Computed values

At the r²SCAN level, a Ni2 Rh7(2-1-11) slab (space group P-31m) shows a work function of 5.04 eV. According to PBEsol+DMFT at 600 K, Ir1 Ni1 O6 Sr2 (space group I4/m) has a magnetic ions' share of the states at the poorer edge of the gap by DMFT, taken as 0 if there is no gap or a wide band sets it of 0.00 %.